{"formula": "ScCo2AlC", "sg": "Cmcm", "xc": "DFT (r2SCAN)", "avg. Bader charge (Sc) [e]": 1.72, "avg. Bader charge (Co) [e]": -1.08, "avg. Bader charge (Al) [e]": 1.71, "avg. Bader charge (C) [e]": -1.27}
{"formula": "NaUO2(AsO4)", "sg": "P-1", "xc": "DFT (r2SCAN)", "avg. Bader charge (Na) [e]": 0.91, "avg. Bader charge (U) [e]": 3.09, "avg. Bader charge (As) [e]": 2.87, "avg. Bader charge (O) [e]": -1.14}
{"formula": "Ag4Te3S8", "sg": "R-3m", "xc": "DFT (r2SCAN)", "avg. Bader charge (Ag) [e]": 0.47, "avg. Bader charge (Te) [e]": 1.24, "avg. Bader charge (S) [e]": -0.70}
{"formula": "Ti2Pd9Ge", "sg": "P4/mmm", "xc": "DFT (r2SCAN)", "avg. Bader charge (Ti) [e]": 1.59, "avg. Bader charge (Pd) [e]": -0.40, "avg. Bader charge (Ge) [e]": 0.44}
{"formula": "TiCu2Zn", "sg": "Fm-3m", "xc": "DFT (r2SCAN)", "avg. Bader charge (Ti) [e]": 1.38, "avg. Bader charge (Cu) [e]": -0.64, "avg. Bader charge (Zn) [e]": -0.09}
{"formula": "SrLaAuSe3", "sg": "Pnma", "xc": "r²SCAN+rVV10", "avg. Bader charge (Sr) [e]": 1.54, "avg. Bader charge (La) [e]": 1.82, "avg. Bader charge (Au) [e]": -0.26, "avg. Bader charge (Se) [e]": -1.03}
{"formula": "Cs2MnNbSe4", "sg": "Fddd", "xc": "r²SCAN+rVV10", "avg. Bader charge (Cs) [e]": 0.81, "avg. Bader charge (Mn) [e]": 0.96, "avg. Bader charge (Nb) [e]": 1.50, "avg. Bader charge (Se) [e]": -1.02}
{"formula": "MgScHf2N4", "sg": "Imma", "xc": "DFT (r2SCAN)", "avg. Bader charge (Mg) [e]": 1.72, "avg. Bader charge (Sc) [e]": 1.81, "avg. Bader charge (Hf) [e]": 2.24, "avg. Bader charge (N) [e]": -2.01}